| Formula | Space group | Method | Result |
|---|---|---|---|
| Br2RhTh2 | R-3m, rhombohedral | r2SCAN+rVV10 | first-neighbor distance r(Rh–Th) 2.84 Å; first-neighbor distance r(Th–Br) 3.15 Å |
| H2NaPSe2 | C2/m, monoclinic | r2SCAN+rVV10 | first-neighbor distance r(P–H) 1.42 Å; first-neighbor distance r(P–Se) 2.15 Å; first-neighbor distance r(Na–H) 2.93 Å |
| ordered Sr0.5Ca0.5I2 | P2/m, monoclinic | r2SCAN+rVV10 | first-neighbor distance r(Ca–I) 3.14 Å; first-neighbor distance r(Sr–I) 3.26 Å |
| AlCaPt2 | Pmmn, orthorhombic | r2SCAN | first-neighbor distance r(Pt–Al) 2.53 Å; first-neighbor distance r(Ca–Pt) 3.09 Å |
| Br3Np | P6_3/m, hexagonal | r2SCAN+rVV10 | first-neighbor distance r(Np–Br) 3.05 Å |
| CoSi2Zr | Immm, orthorhombic | r2SCAN | first-neighbor distance r(Co–Si) 2.20 Å; first-neighbor distance r(Zr–Si) 2.72 Å; first-neighbor distance r(Zr–Co) 2.91 Å |
| BaTe3 | Pmma, orthorhombic | r2SCAN+rVV10 | closest Te–Te contact distance 3.00 Å; first-neighbor distance r(Ba–Te) 3.55 Å |
| Ag5Cl8Ga | I-4, tetragonal | r2SCAN+rVV10 | first-neighbor distance r(Ga–Cl) 2.20 Å; first-neighbor distance r(Ag–Cl) 2.45 Å |
| C10H6F3N | P2_12_12_1, orthorhombic | r2SCAN+rVV10 | first-neighbor distance r(C–H) 1.08 Å; first-neighbor distance r(C–N) 1.32 Å; first-neighbor distance r(C–F) 1.34 Å; closest C–C contact distance 1.37 Å |
| AlCr6V5 | Immm, orthorhombic | r2SCAN | first-neighbor distance r(V–Cr) 2.52 Å; first-neighbor distance r(Cr–Al) 2.63 Å |
| Ni9RhV2 | P4/mmm, tetragonal | r2SCAN | first-neighbor distance r(V–Ni) 2.40 Å; closest Ni–Ni contact distance 2.46 Å; first-neighbor distance r(Ni–Rh) 2.51 Å |
| As2CaNi4Sb | P4/mmm, tetragonal | r2SCAN | first-neighbor distance r(Ni–As) 2.32 Å; first-neighbor distance r(Ni–Sb) 2.52 Å; first-neighbor distance r(Ca–Ni) 3.15 Å |
| C5H11NO2S | C2/c, monoclinic | r2SCAN+rVV10 | first-neighbor distance r(H–N) 1.04 Å; first-neighbor distance r(C–H) 1.09 Å; first-neighbor distance r(C–O) 1.25 Å; first-neighbor distance r(C–S) 1.80 Å |
| ordered SrMg0.5Zn0.5Bi2 | I-4m2, tetragonal | r2SCAN+rVV10 | first-neighbor distance r(Mg–Bi) 2.91 Å; first-neighbor distance r(Zn–Bi) 2.91 Å; closest Bi–Bi contact distance 3.21 Å; first-neighbor distance r(Sr–Bi) 3.48 Å |
| Er(ClO4)3·H2O | P-1, triclinic | r2SCAN | first-neighbor distance r(H–O) 0.97 Å; first-neighbor distance r(Cl–O) 1.41 Å; first-neighbor distance r(Er–O) 2.26 Å |
| I8In2U | C2/m, monoclinic | r2SCAN+rVV10 | first-neighbor distance r(In–I) 2.69 Å; first-neighbor distance r(U–I) 2.91 Å |
| ordered Mg0.25Cd0.75CO3 | R-3, rhombohedral | r2SCAN | first-neighbor distance r(C–O) 1.28 Å; first-neighbor distance r(Mg–O) 2.09 Å; first-neighbor distance r(Cd–O) 2.29 Å |
| As2Cu5O12 | P-1, triclinic | r2SCAN | first-neighbor distance r(As–O) 1.65 Å; first-neighbor distance r(Cu–O) 1.83 Å |
| IrPd5 | Cmmm | r2SCAN | first-neighbor distance r(Ir–Pd) 2.73 Å; closest Pd–Pd contact distance 2.73 Å |
| GeOSr3 | Pnma, orthorhombic | r2SCAN+rVV10 | first-neighbor distance r(Sr–O) 2.54 Å; first-neighbor distance r(Sr–Ge) 3.18 Å |
| Ca2PdNbO6 | P21/m | r2SCAN | first-neighbor distance r(Nb–O) 1.96 Å; first-neighbor distance r(Pd–O) 2.04 Å; first-neighbor distance r(Ca–O) 2.29 Å |
| ThPaPu2As4 | P2/m | r2SCAN+rVV10 | first-neighbor distance r(Pa–As) 2.89 Å; first-neighbor distance r(Pu–As) 2.92 Å; first-neighbor distance r(Th–As) 2.96 Å |
| CaCl4Eu | Cmmm, orthorhombic | r2SCAN+rVV10 | first-neighbor distance r(Ca–Cl) 2.72 Å; first-neighbor distance r(Eu–Cl) 2.84 Å |
| Hf6PSi2 | P-62m, hexagonal | r2SCAN | first-neighbor distance r(Hf–P) 2.60 Å; first-neighbor distance r(Hf–Si) 2.73 Å |